Within r²SCAN, an O atom (neighbours Ga at 1.81 Å (which has 4 O), Ga at 1.84 Å (4 O), Ga at 1.95 Å (4 O)) in amorphous Ga2O3 (defect-free, quenched sample 7) (remark: not checked against measurements; a learned potential made the glass) is found to have an initial-state chemical shift of the O 1s binding energy from its mean in the defect-free film of 0.56 eV.

Within RPBE ΔSCF on r2SCAN+rVV10 geometries, an O atom (bonded to C and Si, and to Mo of the surface; one of 3 alike) of intact adsorbed Si(nPr)(OMe)3 on bare Mo(110) surface (θ = 0.65 nm⁻²) (remark: not checked against measurements; at best metastable, as a reacted form is lower) is found to have a core-level O 1s binding-energy shift (relative to O bonded to C and Si in gaseous Si(nPr)(OMe)3, after adding the adsorbate-free surface's work function) of 0.17 eV.